monoclinic Ni7AuAl4 [Pm] was studied in EAM (force field), where its compression modulus equals 69 GPa.

Within PBEsol, WCo2Pt [I-4m2] (no spin) is found to have a cell length a of 3.643 Å, a cell length c of 7.564 Å, a density of 16.43 g/cm^3 and a mean nearest-neighbour distance of 2.576 Å.

tetragonal Zn3BeN2O [P4/mmm] was studied in PBEsol, where its formation energy from the elements equals -0.41 eV/atom.

Within Stillinger-Weber (force field), orthorhombic ordered Cd0.5Zn0.5Se0.25Te0.75 [Amm2] is found to have a compression modulus of 52 GPa.